DFT results

Compound	Space group	Case	Theory	Remark	Result
Sn4TeS7	P3m1	+3% biaxial strain in the (0001) plane, other dimensions held	evGW0@r²SCAN	-	computed smallest direct gap 1.940 eV
monoclinic C2As2F12N2Te4	P2_1/c, No. 14	at 8 GPa	HSE06+D3(BJ)	doubtful: the cell isn't fully relaxed	computed smallest direct gap 1.797 eV; hole effective mass mh* harmonically averaged over directions 1.397 m0
monoclinic Sr2SnH8	C2/m, No. 12	+2% (001) biaxial strain	TASK	-	computed smallest direct gap 3.821 eV
hexagonal KSnAs	P6_3mc, No. 186	-1% (10-10) biaxial strain	GW (G0W0 from PBEsol)	-	computed smallest direct gap 0.538 eV
orthorhombic carbon ditelluride	Ibam, No. 72	-	HSE06+D3(BJ)	doubtful: the gap is so narrow that the bands may be crossed or inverted	computed smallest direct gap 0.024 eV
trigonal GaAl2As3	P3m1, No. 156	-	r²SCAN0	-	computed smallest direct gap 2.855 eV
rhombohedral PbMg4SSe4	R3m, No. 160	-	GW (G0W0 from PBEsol)	-	computed smallest direct gap 2.659 eV
rhombohedral Pb4CdS2Se3	R3m, No. 160	at 2 GPa	r²SCANh	doubtful	computed smallest direct gap 0.995 eV
tetragonal Ca4PBiS	I4mm, No. 107	at 1 GPa	hybrid DFT (HSE06)	-	computed smallest direct gap 1.448 eV
monoclinic HfS2Br2	C2/m, No. 12	+4.5% (001) biaxial strain	rev-vdW-DF2	-	computed smallest direct gap 1.556 eV
tetragonal Rb4SnPb3Br12	I4/m, No. 87	-	hybrid DFT (HSE06)	-	computed smallest direct gap 2.200 eV
wurtzite-derived Mg2PN3	-	ε = +1.5% along [001], all other strain components zero	DFT (LDA)	-	computed smallest direct gap 4.330 eV